Simulation summary

## monoclinic Ba6As3P [Cm, #8]
PBEsol results
average distance from the Ba site to its first coordination shell: 3.607 Å

## monoclinic Ba2SOCl2 [C2, #5], cell parameters taken from Ca2SOCl2
HSE06+D3 results
remark: doubtful: two programs disagree under rev-vdW-DF2
average distance from the Ba site to its first coordination shell: 2.479 Å

## monoclinic Ba5N2SeS [Cm, #8]
HSE06 results
average distance from the Ba site to its first coordination shell: 2.778 Å